First-principles data

At the PET-MAD-S 1.6 (machine-learned potential) level, Mg3Pd4Zn2 (space group P-3m1, #164) shows an elastic constant C44 of 32.55 GPa, a Poisson's ratio (Voigt–Reuss–Hill average) of 0.358, a longitudinal sound velocity vl (polycrystalline) of 4.280 km s⁻¹, a vt (polycrystal) of 2.014 km s⁻¹ and a Debye characteristic temperature from elastic data of 272.2 K.
According to PBEsol, ZrSc7Sn4 (space group I-42m, #121) has a near-Fermi-level density of states (DOS, window half-width ≈ 0.4 eV) of 0.903 states/eV per atom, a modulus of rigidity (Hill average) of 36.93 GPa, a VRH Young's modulus of 95.20 GPa, an elastic constant C11 of 146.0 GPa, an elastic constant C12 of 20.88 GPa and an elastic constant C13 of 44.47 GPa.